{"formula": "Pt(111)/a-HfO2/Pt(111)", "case": "interstitial O (2.9 Å into the electrode from the electrode's outer plane; nearest its centre are O at 0.0 Å, Pt at 2.0 Å and Pt at 2.0 Å) in a stack", "xc": "PBEsol on r2SCAN geometries", "remark": "atoms' shifts narrowly missed their lab check; one small model of the interface; the stack has a lower, rebuilt form; includes a wider rearrangement of the stack", "initial-state Pt 4f binding-energy shift caused by the defect (mean over 2 atoms 2.0 Å from the defect's centre, the lower in value of 2 sorts there) [eV]": 0.33, "initial-state Pt 4f binding-energy shift caused by the defect (one atom 2.0 Å from the defect's centre, the higher in value of 2 sorts there) [eV]": 0.43, "initial-state Pt 4f binding-energy shift caused by the defect (one atom 2.1 Å from the defect's centre) [eV]": 0.26, "initial-state Pt 4f binding-energy shift caused by the defect (one atom 3.1 Å from the defect's centre) [eV]": 0.02, "initial-state Pt 4f binding-energy shift caused by the defect (mean over 5 atoms 3.2 Å from the defect's centre, the lower in value of 2 sorts there) [eV]": -0.05, "initial-state Pt 4f binding-energy shift caused by the defect (one atom 3.2 Å from the defect's centre, the higher in value of 2 sorts there) [eV]": -0.02}